First-principles data

[r2SCAN+rVV10 with independent particles and HSE06's gap, at long wavelengths] K2S2 in P-62m: static birefringence Δn (IPA) = 0.258, static refractive index in the independent-particle approximation = 1.79
[r2SCAN+rVV10] HgLi₂Cl₄ in I4̄2m, no. 121: G-modulus = 4.9 GPa, tensile modulus = 13.3 GPa
[PBEsol] Ni₂Li₃Si₂ in R3̄m, no. 166: intrinsic resistivity at 300 K = 8 μΩ-cm
[HSE06, of the electrons alone, at long wavelengths] GaLiSi₂O₆ clinopyroxene in C2/c, no. 15: optical anisotropy Δn = 0.014, refractive index = 1.684
[r2SCAN] Sn₂Sr in P6₃/mmc, no. 194: net spin moment = 0.0 μB per atom
[r2SCAN+rVV10] Tl4CdTe3 in I4/mcm: mean atomic volume = 31 Å3/atom
[r2SCAN] zinc tetracyanoplatinate in I4̄m2, no. 119: formation energy per atom = 0.1 eV atom⁻¹
[r2SCAN+rVV10] NaNbTe2 in P-6m2: crystal density = 6.07 g/cm³, cohesive energy = 3.96 eV atom⁻¹
[r2SCAN+rVV10 with independent particles and HSE06's gap, where absorption reaches 1 per μm] In2Te5(I) in Cc (remark: by direct transitions alone, 0.36 eV above the indirect gap): threshold energy hν for an absorption coefficient of 1 per micron = 1.71 eV
[r2SCAN] ZrRb₄Te₃Se in Pnma, no. 62: crystal density = 3.71 g/cm³, decomposition energy ΔEd (compound minus competing phases) = -4 meV per atom, cohesive energy = 3.34 eV atom⁻¹
[HSE06] KCu2NbS4 in P2: theoretical minimum direct band gap = 2.78 eV
[r2SCAN] InAuPd₂ in I4/mmm, no. 139: mean atomic volume = 17 Å3/atom
[PBEsol] Nb12AlSiSb2 in Fm-3, (321) surface: work function = 3.9 eV
[r2SCAN+rVV10] Al₂ZnSiSe₂ in I4̄m2, no. 119: crystal density = 3.67 g/cm³, cohesive energy = 3.73 eV atom⁻¹
[r2SCAN with independent particles and r2SCAN's gap] tetragonal zirconium oxysulfide: ε∞ (IPA) = 9.31, spread of the absorption onset energy E_onset between polarisations = 0.36 eV
[PBEsol, quasi-harmonic to first order] Zr₂BN in Cmcm, no. 63: average linear thermal expansion coefficient at 300 K (PBEsol) = 5.4 ×10⁻⁶ K⁻¹, average linear thermal expansion coefficient from 300 to 1000 K calculated with PBEsol = 6.6 ×10⁻⁶ K⁻¹, GGA-PBEsol mean Grüneisen coefficient at 300 K = 1.36
[r2SCAN] LaCsTe₂ in R3̄m, no. 166: ε∞ (r2SCAN) = 5.51
[r2SCAN] NiW₂Zr₃Si₃ in Amm2, no. 38: net spin moment = 0.0 μB per atom
[r2SCAN+rVV10] CeLi₂I₆ in P3̄1m, no. 162: net spin moment = 0.0 μB per atom
[r2SCAN] Rh₂BeO₄ in Fd3̄m, no. 227: mean atomic volume = 10 Å3/atom
[r2SCAN+rVV10] Al₂MgTe₄ in Fd3̄m, no. 227: net spin moment = 0.0 μB per atom
[PBEsol] Be2Br3F in P-31m, window: 120 400: Raman shift of the strongest line from 120 to 400 cm⁻¹ = 134 cm⁻¹, Raman scattering efficiency of the strongest peak in the 120–400 cm⁻¹ range = 102.2 10⁻⁹ per cm and steradian, combined scattering efficiency of all Raman peaks from 120 to 400 cm⁻¹ (longitudinal optical phonons omitted) = 140.0 10⁻⁹ per cm and steradian, peak area of the strongest Raman mode in the 120–400 cm⁻¹ region normalized to the area of the entire spectrum = 49 %, highest Γ-point phonon frequency without LO–TO splitting = 856 cm⁻¹
[r2SCAN+U+rVV10] manganese bromide in Pnnm, no. 58: closest approach in energy of the top valence band to the next lower band around the VBM = 0.23 eV, hole effective mass in the lightest direction = 0.48 m₀, hole effective mass in the heaviest direction = 5.38 m₀, splitting between the top two valence bands at the VBM = 0.40 eV
[r2SCAN+rVV10] half-Heusler TiIrSb in F-43m (remark: without LO-TO splitting): highest optical phonon frequency at Γ = 234 cm⁻¹